Computed values

Ba$_{2}$Ta$_{15}$O$_{32}$ (barium tantalum oxide) (#148)
functional: r2SCANh
largest atomic magnetic moment: 0.04 Bohr magnetons
net magnetization: 0.02 T

ZnAlCrS4 (P4122)
functional: r2SCAN
largest atomic magnetic moment: 2.74 Bohr magnetons
net magnetization: 0.00 T
E(lowest non-FM order) − E(FM): -7 meV per magnetic atom

Ru$_{4}$GdCsSi$_{2}$As$_{2}$ (#123)
functional: r2SCAN
remark: the magnetic order is undecided
largest atomic magnetic moment: 7.05 Bohr magnetons
net magnetization: 0.40 T
Fermi-level spin polarization magnitude: 3 %
E(lowest non-FM order) − E(FM): 1 meV per magnetic atom

Ru$_{3}$IrSi$_{4}$ (ruthenium iridium silicide) (#146)
functional: r2SCAN
remark: the magnetic order is undecided
largest atomic magnetic moment: 0.24 Bohr magnetons
net magnetization: 0.10 T
Fermi-level spin polarization magnitude: 40 %
E(lowest non-FM order) − E(FM): 2 meV per magnetic atom

Li$_{7}$Fe$_{11}$O$_{20}$ (lithium iron oxide) (#12)
functional: r2SCAN+U
remark: the magnetic order is undecided
largest atomic magnetic moment: 4.00 Bohr magnetons
net magnetization: 0.47 T
E(lowest non-FM order) − E(FM): -63 meV per magnetic atom

silver chromium thiophosphate (#13)
functional: r2SCAN+rVV10
largest atomic magnetic moment: 2.70 Bohr magnetons
net magnetization: 0.00 T
E(lowest non-FM order) − E(FM): -33 meV per magnetic atom

In$_{7}$ZnAg$_{7}$EuTe$_{12}$Se$_{4}$ (#1)
functional: r2SCAN+rVV10
remark: the magnetic order is undecided
largest atomic magnetic moment: 6.83 Bohr magnetons
net magnetization: 0.08 T
E(lowest non-FM order) − E(FM): 0.0 meV per magnetic atom

SrCa$_{3}$Mn$_{8}$O$_{16}$ (strontium calcium manganese oxide) (#6)
functional: r2SCAN+U
largest atomic magnetic moment: 3.38 Bohr magnetons
net magnetization: 0.00 T
E(lowest non-FM order) − E(FM): -35 meV per magnetic atom

Co$_{2}$ZrIn intermetallic (#225)
functional: r2SCAN
largest atomic magnetic moment: 1.46 Bohr magnetons
net magnetization: 0.00 T
Fermi-level spin polarization magnitude: 0.00 %
E(lowest non-FM order) − E(FM): -115 meV per magnetic atom

LiPdF$_{6}$ (lithium palladium fluoride) (#148)
functional: r2SCAN+rVV10
largest atomic magnetic moment: 0.33 Bohr magnetons
net magnetization: 0.13 T
E(lowest non-FM order) − E(FM): 27 meV per magnetic atom

CoRb$_{2}$Si$_{3}$O$_{9}$ (#2)
functional: r2SCAN+U
remark: the magnetic order is undecided
largest atomic magnetic moment: 0.98 Bohr magnetons
net magnetization: 0.06 T
E(lowest non-FM order) − E(FM): 0.3 meV per magnetic atom

Ag6Mn5PoF36 (P1)
functional: r2SCAN+U
remark: the magnetic order is undecided
largest atomic magnetic moment: 2.50 Bohr magnetons
net magnetization: 0.20 T
E(lowest non-FM order) − E(FM): -4 meV per magnetic atom

Mn2Co2GeSi (P4mm)
functional: r2SCAN
largest atomic magnetic moment: 3.74 Bohr magnetons
net magnetization: 0.00 T
Fermi-level spin polarization magnitude: 0.00 %
E(lowest non-FM order) − E(FM): -64 meV per magnetic atom

niobium(IV) selenide (#6)
functional: r2SCAN+rVV10
largest atomic magnetic moment: 0.36 Bohr magnetons
net magnetization: 0.00 T
Fermi-level spin polarization magnitude: 0.00 %

ScZrMnAl$_{3}$ intermetallic (#164)
functional: r2SCAN
largest atomic magnetic moment: 3.50 Bohr magnetons
net magnetization: 0.00 T
Fermi-level spin polarization magnitude: 0.00 %
E(lowest non-FM order) − E(FM): -69 meV per magnetic atom

IrOs$_{2}$O$_{6}$ (iridium osmium oxide) (#58)
functional: r2SCAN
remark: the magnetic order is undecided
largest atomic magnetic moment: 0.19 Bohr magnetons
net magnetization: 0.00 T
Fermi-level spin polarization magnitude: 0.00 %
E(lowest non-FM order) − E(FM): -1 meV per magnetic atom